PET-OMATPES, in a cluster expansion on structures that the potential relaxed and DFT didn't predicts that GdTiNbO6 in P21/c (pair: Nb Ti) has an ordering energy from an MLIP-based cluster expansion of 7 meV per atom.